Simulation summary

Q: What does r2SCAN give for Ca$_2$Al$_7$ (space group No. 12)?
A: The density ρ is 2.45 g/cm³, the energy above the lowest-energy combination of other phases is 63 meV/atom, the cohesive energy E$_c$ is 3.44 eV atom⁻¹ and the density of states at the Fermi level is 0.43 per eV per atom.